{"compound": "CdIn4Sb4S", "space_group": "No. 8", "system": "Ge-for-Sb substitution (site 4 of 4), sublattice concentration 1/12", "method": "PET-OMAD-S (machine-learned potential)", "ΔE_sub [eV]": 0.88}
{"compound": "TiMo8", "space_group": "No. 139", "system": "neutral Mo-site vacancy (next to 6 Mo and 2 Ti), supercell of 27 atoms", "method": "rev-vdW-DF2", "electronic density of states near the Fermi level (within about 0.4 eV) [states/eV per atom]": 0.733}
{"compound": "YZrCu2Ga2", "space_group": "No. 187", "method": "PET-OMat-S (machine-learned potential)", "bulk elastic modulus [GPa]": 94}
{"compound": "Zr2TiRh3", "space_group": "Immm", "system": "(001) surface, 21.9 Å film", "method": "r²SCAN+SOC", "computed energy band gap [eV]": 0.00}
{"compound": "V15Pt", "space_group": "No. 221", "system": "neutral Pt antisite on the vanadium site (site 1 of 4), in the vanadium-rich limit, using a cell of 32 atoms", "method": "rMS-RPBEl", "remark": "doubtful: it includes the strain energy of another functional's geometry", "formation energy E_f [eV]": 0.66}
{"compound": "Zn6SSe5", "space_group": "No. 25", "system": "neutral O interstitial defect, vs. pure elements, 24 atoms/cell", "method": "SevenNet-0 (machine-learned potential)", "formation energy E_f [eV]": -0.08}
{"compound": "Ca3RhSn3", "space_group": "No. 12", "method": "rVV10", "computed energy band gap [eV]": 0.00}
{"compound": "Mg7Sn", "space_group": "I4/mmm", "system": "Bi substituting for Sn, 1 in 9", "method": "TPSS", "remark": "doubtful: it includes the strain energy of another functional's geometry", "ΔE_sub [eV]": 0.13}
{"compound": "MnRh2Al", "space_group": "Fm-3m", "system": "Cr substituting for Mn, 1 in 8", "method": "DFT-PBEsol", "electronic density of states near the Fermi level (within about 0.4 eV) [states/eV per atom]": 0.588, "spin polarisation in the vicinity of the Fermi level [%]": 80.59, "net spin magnetisation per cell [μB]": 31.35, "maximum local spin moment [μB]": 3.456}
{"compound": "Hf3TiSe5Te3", "space_group": "No. 156", "system": "Sb-for-Se substitution (site 5 of 5), 20% Sb substitution", "method": "r²SCAN+D3(BJ)", "electronic density of states near the Fermi level (within about 0.4 eV) [states/eV per atom]": 0.292}
{"compound": "Ag3AuIn8", "space_group": "Ibam", "method": "SG4", "electronic density of states near the Fermi level (within about 0.4 eV) [states/eV per atom]": 0.365}
{"compound": "Ni4Cu5(110) slab", "space_group": "No. 139", "system": "10.5 Å thick film", "method": "DFT-PBEsol", "electronic density of states near the Fermi level (within about 0.2 eV) [states/eV per atom]": 1.315, "spin polarisation in the vicinity of the Fermi level [%]": -46.64, "maximum local spin moment [μB]": 0.311}
{"compound": "MnPtNi2N", "space_group": "P4/mmm", "system": "Cr substituting for Mn, 1 in 8", "method": "r²SCAN+rVV10", "electronic density of states near the Fermi level (within about 0.4 eV) [states/eV per atom]": 0.760, "spin polarisation in the vicinity of the Fermi level [%]": -15.61, "maximum local spin moment [μB]": 3.290}
{"compound": "Mg3Sc3CuGe2", "space_group": "No. 157", "system": "Pb-for-Ge substitution, sublattice concentration 1/6", "method": "DFT-PBEsol", "electronic density of states near the Fermi level (within about 0.4 eV) [states/eV per atom]": 0.499}
{"compound": "Cu2SiSe3", "space_group": "No. 44", "system": "neutral Se-site vacancy (next to 3 Cu and 1 Si), vs. pure elements, 30 atoms/cell", "method": "PET-OMat-S (machine-learned potential)", "formation energy E_f [eV]": 2.00}
{"compound": "PbRuTeO6", "space_group": "No. 149", "method": "PBEsol+DMFT", "maximum PM-phase persistent d-shell moment [μB]": 1.610, "highest instantaneous on-site magnetic moment of the d electrons [μB]": 2.028}